## YAlN2 (space group Cm, #8), using the InAlN2 cell parameters
GGA-PBE results
remark: without LO-TO splitting
maximum zone-center phonon frequency (no LO-TO splitting): 680 cm⁻¹